{"compound": "tungsten", "space_group": "Im-3m", "system": "interstitial Ar atom (Ar_{i}), most stable site, Ar next to 4 W", "method": "DFT (r2SCAN)", "minimum Ar-W distance [angstrom]": 2.19, "separation of the argon atom from the closest ideal Ar-neighboring tungsten lattice site [angstrom]": 1.77}